TlMnIn2O6 in P1, no. 1 | r2SCAN+U | shortest Mn–O distance 1.94 Å | shortest In–O distance 2.11 Å | shortest Tl–O distance 2.12 Å